## InAl4N5 [Imm2]
PET-OMAD-S (machine-learned potential) results
lowest optical phonon at the zone centre (negative if imaginary): 117.9 cm⁻¹

## orthorhombic Hf2SSeTe2 [No. 25], pressurized to 1.5 GPa
HSEsol results
calculated band gap: 0.00 eV